Simulation summary

| formula | space group | case | theory | remark | maximum local spin moment [Bohr magnetons] |
|---|---|---|---|---|---|
| tetragonal ordered CaSe0.5Te0.5 | No. 123 | substitutional arsenic impurity at the selenium site (AsSe), 25% As-doped | BLYP | doubtful: differences from other cells or methods may come from unequal k-meshes, smearings or other settings | 0.395 |
| Hf3V2S10 | C2/m | - | HSE06+D3(BJ) | - | 1.099 |
| (0 0 1) cubic FeYF6 surface | No. 225 | 8.2 Å thick layer | HSE06 | - | 4.117 |
| (1 0 0) orthorhombic iron(II) sulfate surface | No. 31 | 11.9 Å thick layer | HISS | not the ground state; doubtful: the result may have an error that comes from the set-up or the analysis | 3.604 |
| CeCuOTe | P4/nmm | - | HSE06 | - | 0.917 |
| (1 0 0) tetragonal NiTiBaAs2 surface | No. 119 | 12.0 Å thick layer | r2SCAN | - | 0.654 |
| rhombohedral ordered Rb2S0.5Se0.5 | No. 166 | substitutional barium impurity at the rubidium site (BaRb) (10-fold site), substituted fraction x = 1/16 | B3PW91 | - | 0.010 |
| M'-type gadolinium tantalate | - | - | HSE06 | - | 6.843 |